DFT results

[PET-MAD-S 1.6 (machine-learned potential)] YSc2Al2N5 in I4mm: volume per atom = 11 Å³ per atom